Formula	Symmetry	Case	Theory	Remark	Result
HCHO* → HCO* + H* on Ru(0001) at a p-cymene precoverage of 0.6 nm⁻²	-	1.59 nm² cell, cymene: p-cymene	optB88-vdW//rev-vdW-DF2	the same calculation in rev-vdW-DF2 missed its lab check on clean surfaces' barriers; any barrier to entering the layer is left out	transition-state level on the energy profile, with the gas-phase reactant as zero -1.24 eV
α-cristobalite SiO2(101) functionalized with 4.9 NH2 groups per square nanometer	-	reaction N-H* + SiH2(NEt2)2 → N-SiH2(NEt2)* + HNEt2 (first ligand exchange), slab area 1.63 nm² per cell	r2SCAN+rVV10	this method missed its lab check on barriers; the surface is metastable, as it has a lower form	ΔE‡ relative to the adsorbed reactants 1.42 eV; E_TS relative to the separated reactants 0.49 eV; reverse activation energy from an intermediate 1.44 eV; overall activation energy (maximum energy increase from any state to any later state, including desorption) 1.42 eV
bare, unpassivated (-111) surface of the monoclinic polymorph of ZrO2	-	surface Zr atom (bonded to 7 O, and to S of the adsorbate; 1.5 Å below the adsorbate-free surface's top heavy atom) beside reacted MeSH (split into CH3S (on Zr) and H (on O)), at a coverage of 0.75/nm²	HSE06 ΔSCF on r2SCAN+rVV10 geometries	its lab check passed, but had no case like this; other products may be lower; less sure for a transition metal in a compound	Zr 3d5/2 core-level shift with respect to the substrate line 0.03 eV
HfO2	Pca21	Lu on Hf's site, charge +1, spin 1, about C1 symmetry, nucleus: O with 2 Hf at 2.12 to 2.16 Å, 1 Lu at 2.35 Å and 1 O at 2.36 Å, with the most spin	hybrid DFT (HSE06)	a lower, rearranged state exists; the electron may be partly the host's own	integrated p spin density inside the atomic PAW sphere 0.534 electrons
alpha-Al2O3	R-3c	Y on Al's site next to interstitial H, charge -1, atom: Y with 1 H at 1.83 Å and 6 O at 2.10 to 2.27 Å, part of the defect	PBEsol ΔSCF on r2SCAN geometries	such values missed their lab check, which had only other elements	Y 3d core-level shift with respect to Y_Al in the 0 charge state -1.51 eV
amorphous Ga-Zn oxide (Ga:Zn = 1:2)	-	O atom (bonded to 1 Ga and 2 Zn; 2.56 Å from the defect) at an O vacancy holding one H (charge +1; as H on metal; the missing O was bonded to 1 Ga and 3 Zn; nearest metals Ga at 1.7 Å, Zn at 2.2 Å, Zn at 2.3 Å, Zn at 2.6 Å and Zn at 3.4 Å)	DFT (r2SCAN)	such values missed their lab check; a learned potential made the glass	C_Q(¹⁷O) 4.22 MHz; electric-field-gradient (EFG) asymmetry η 0.62
Si2N2O	Cmc21	Al on Si's site next to N on O's site, in its lowest form at each charge	DD-r2SCAN	the pair may not be bound; not checked against measurements	trace of the relaxation volume tensor for q = -2, E_F at the VBM 11.7 Å³; V_rel (q = -2, E_F = CBM) -8.6 Å³; dΔE_f/dε for (001) in-plane biaxial strain (positive in tension), q = -2, ε_F = 0 at the VBM -227 meV/%; slope of defect formation energy vs. tensile strain, uniaxial stress along [100], charge -2, Fermi level at the valence band edge -158 meV/%
HfS2 (P-3m1) with 5.56% of the S sites occupied by Cl (1.7×10²¹ cm⁻³)	-	neutral dopants periodically arranged in the layered bulk, cell fixed to the undoped r2SCAN+rVV10 one, spin-orbit interaction omitted	HSE06 on r2SCAN+rVV10 geometries	not checked against measurements	electron Fermi energy (E_F − E_c) with the donors replaced by host atoms and their electrons compensated by jellium 0.185 eV
ordered Hf0.5Zr0.5O2	Pc	Si_Hf–V_Hf complex, polar orthorhombic phase, Hf and Zr in alternate (001) planes, charge -4, C1 symmetry, local vibrational mode: the 3rd highest of 3, mainly a stretch of O-Si	PBEsol at r2SCAN's lattice	its lab check passed, but had no case like this; may lie within the host's longitudinal optical band	harmonic vibrational frequency 802 cm⁻¹
amorphous indium gallium zinc oxide with an atomic ratio of In:Ga:Zn = 1:4:1	-	O atom (neighbours Ga at 1.81 Å (which has 4 O), Zn at 1.92 Å (4 O), Zn at 1.97 Å (4 O); 2.63 Å from the defect) at an O vacancy (charge +2; the missing O was bonded to 2 Ga and 2 Zn; nearest metals Ga at 2.0 Å, Zn at 2.4 Å, Ga at 2.8 Å, Zn at 2.9 Å and Zn at 3.3 Å)	r2SCAN with half a core hole	such values missed their lab check; a learned potential made the glass	defect-induced shift of the same atom's O K-edge onset -0.12 eV; O K-edge NEXAFS centroid shift referenced to the same atom without the defect -0.18 eV
Si0.5Ge0.5(100) with OH on the Si end and H on the Ge end of every dimer, alternating sides along the dimer row	-	reaction O-H* + SiH3(NiPr2) → O-SiH3* + HNiPr2 (first ligand exchange), periodic surface cell, 1.22 nm²	r2SCAN+rVV10	not checked against measurements; one random arrangement of the alloy	adsorption energy before reaction, E(adsorbed) − E(separated) -0.73 eV; reaction energy ΔE, separated reactants → separated products -0.84 eV; reaction energy ΔE, separated reactants → adsorbed products (before desorption) -1.19 eV; desorption energy of the volatile product 0.34 eV
zinc-blende gallium antimonide	F-43m	Re_Ga defect	DD-RSH-CAM	an unsure finite-size correction	no-phonon line energy for hole trapping by the defect in charge state -1 0.83 eV
3-atom Fe cluster on the bare RuO2(110) surface	-	most stable 3D or vertical isomer	DFT-PBEsol	the slab's magnetism may be an artefact	shortest Fe-Fe bond length in the cluster 2.24 angstrom; shortest interatomic distance to O in the surface 1.85 angstrom; sum of the Bader charges of the cluster atoms 1.53 e; cluster net spin magnetic moment from Hirshfeld analysis 8.8 Bohr magnetons; E_adh, frozen free-cluster reference (positive = bound) 6.78 eV
diamond cubic silicon	Fd-3m	Pt_Si–S_Si complex, charge 0, spin 1, about C3v symmetry, nucleus: Si with 4 Si at 2.36 Å, 7.7 Å from the atom with the most spin, mean of 6 alike	hybrid DFT (HSE06)	the ground state is unsure; sensitive to the k-mesh	∫(ρ↑ − ρ↓) dV over the atom's Voronoi cell 0.013 electrons; integrated s spin density inside the atomic PAW sphere 0.001 electrons; integrated p spin density inside the atomic PAW sphere 0.005 electrons
wurtzite GaN	P63mc	Al on Ga's site next to Be on Ga's site, charge 0, Cs symmetry, atom: the defect's Be, with 3 N as neighbours	DFT (r2SCAN)	-	largest principal self-force constant with all other atoms frozen 13.6 eV/Å²; on-site force constant along the intermediate principal axis (all other atoms fixed) 13.3 eV/Å²; minimum principal value of the onsite force-constant tensor Φ_ii (all other atoms clamped) 4.48 eV/Å²
adsorbed CH3N(CH2)CH3 → adsorbed CH3N(CH2)CH2 + adsorbed H on η2-CuAl(001) with Al/Cu termination, lattice axes labelled so that b < c < a	-	-	r2SCAN+rVV10//rev-vdW-DF2	the same calculation in rev-vdW-DF2 missed its lab check	E_TS − E_IS, with the adsorbed reactant as initial state 1.49 eV
dimolybdenum carbide	Pbcn	Au_Mo defect, element-rich limits at μ_i = μ_i(pure element) or where a vacancy formation energy reaches zero, other compounds neglected	RPBE on r2SCAN geometries	not checked against measurements	dissolution energy of Au from bulk Au (Mo-rich) 2.89 eV; dissolution energy of Au from bulk Au (C-rich) 2.62 eV
gaseous GaCl2(iPr-amd)	-	name: dichloro(N,N'-diisopropylacetamidinato)gallium	ωB97M-V without VV10//ωB97X-D3(BJ)	not checked against measurements	mean static electronic polarizability ⟨α⟩ 24.9 Å³
β-Si3N4(0001) with NH2 and NH coverages of 6.0 and 6.0 nm⁻²	-	band of the N-H stretch of weakly hydrogen-bonded NH2 bonded to Hf and Si (the higher in wavenumber of 2 such; one mode per cell) at the reacting site after the step N-H* + HfBr4 → N-HfBr3* + HBr, supercell cross-section 1.5 nm²	rev-vdW-DF2	the product may have lower forms	average length of the bonds undergoing the stretching vibration 1.025 angstrom
4H-SiC	P63mc	interstitial W, 4H polytype, charge +4, atom: W with 6 C at 1.87 to 2.67 Å and 5 Si at 2.26 to 2.49 Å, part of the defect	PBEsol ΔSCF on r2SCAN geometries	such values missed their lab check, which had only other elements	W 4f XPS chemical shift vs. interstitial W (q = 0) 3.76 eV
exchange reaction Si(CH2CH3)2(CH3)2(g) + Zn(C2H5)2(g) → Si(CH2CH3)3(CH3)(g) + Zn(C2H5)(CH3)(g)	-	-	PBE0-D3(BJ)//ωB97X-D3(BJ)	not checked against measurements	ΔH‡(298 K) relative to separated reactants on the singlet surface 204.9 kJ mol⁻¹
CoSi	P213	free-standing 0.76 nm thick (111) film, 12 atomic layers, unlike faces with the top one Co-terminated and cut 0.71 Å above the next Si layer, with 3 O atoms/nm² adsorbed in an ordered layer on the top face	RPBE on rescaled r2SCAN geometries	functionals differ widely on its moments	maximum atomic magnetic moment 0.62 Bohr magnetons; lowest site magnetic moment (largest moment taken as positive) -0.40 Bohr magnetons; signed sum of atomic magnetic moments in the 25-atom cell 4.21 Bohr magnetons
CH3OH/Mo(321) with 1.8 acac nm⁻² preadsorbed	-	1.67 nm² cell, acac: acetylacetonate	RPBE//rev-vdW-DF2	the same calculation in rev-vdW-DF2 missed its lab check on clean surfaces; the layer has a lower arrangement that the search missed	E_ads (negative if bound) -0.42 eV
iridium	Fm-3m	decohesion at a (111) layer of yttrium atoms substituting for iridium, Y coverage 3.91 atoms nm⁻² or 1 per 4 primitive 1×1 cells, no net cell charge, cleavage through a 2.22 Å interlayer gap	DFT (r2SCAN)	-	cohesive stress at a rigid separation of 0.25 Å 30.9 GPa; cohesive stress at a rigid separation of 0.45 Å 36.4 GPa; cohesive stress at a rigid separation of 0.65 Å 34.3 GPa; cohesive stress at a rigid separation of 0.9 Å 27.9 GPa; cohesive stress at a rigid separation of 1.4 Å 15.0 GPa; cohesive stress at a rigid separation of 2.2 Å 4.60 GPa